## InGaZnO4 in the amorphous phase, O atom (neighbours Ga at 1.86 Å (which has 4 O), Ga at 1.88 Å (4 O), Zn at 2.00 Å (3 O); 3.09 Å from the defect) at an O vacancy holding one H (charge 0; as H on metal; the missing O was bonded to 1 Ga and 2 Zn; nearest metals Zn at 1.8 Å, Ga at 1.9 Å, Zn at 2.0 Å, Zn at 2.7 Å and Zn at 3.3 Å)
HSE06 on r2SCAN geometries results
remark: a learned potential made the glass; it may ionize in a larger cell; this form is never the stable one in HSE06
spin-up minus spin-down s-electron count in the atomic PAW sphere: 0.004 electrons
p spin population ρp inside the atom's PAW sphere: 0.037 electrons